HfZrO$_4$ (Pc), (N$_\text{O}$ + Al$_\text{Hf}$) complex, polar orthorhombic phase, Hf and Zr in alternate (001) planes, charge -1, spin 1/2, on the O site with 2 Hf and 1 Zr at a mean 2.11 Å, about C1 symmetry, nucleus: Hf with 6 O at 2.02 to 2.32 Å and 1 N at 2.23 Å, 2.23 Å from the atom with the most spin | r2SCAN on HSE06 geometries (remark: this charge is never the stable one; the isotropic part lacks core polarization) | ¹⁷⁷Hf isotropic hyperfine parameter a$_{iso}$: -22.0 MHz | ¹⁷⁷Hf dipolar HFC A$_{dip}$ (A∥ = A$_{iso}$ + 2A_dip): -0.70 MHz
monoclinic HfO$_2$ (P2$_1$/c), Rh$_\text{Hf}$ defect, charge -2, spin 1/2, about C1 symmetry, nucleus: Hf with 7 O at 1.98 to 2.25 Å, 3.25 Å from the atom with the most spin | PBEsol on HSE06 geometries (remark: hardly checked against measurements for such a metal; the isotropic part lacks core polarization) | ¹⁷⁷Hf isotropic hyperfine parameter a$_{iso}$: -3.55 MHz | ¹⁷⁷Hf dipolar HFC A$_{dip}$ (A∥ = A$_{iso}$ + 2A_dip): -0.24 MHz